With DFT-HSE06, we obtain for the Os_Sn defect in rutile SnO2 in P42/mnm (charge +1, spin 3/2, about D2h symmetry, nucleus: Sn with 6 O at 2.05 to 2.11 Å, 3.21 Å from the atom with the most spin, mean of 2 alike) (remark: the isotropic part lacks core polarization) an isotropic ¹¹⁹Sn hyperfine coupling constant A_iso of -207 MHz and an anisotropic part (A∥ − a)/2 of the ¹¹⁹Sn hyperfine interaction of -6.39 MHz.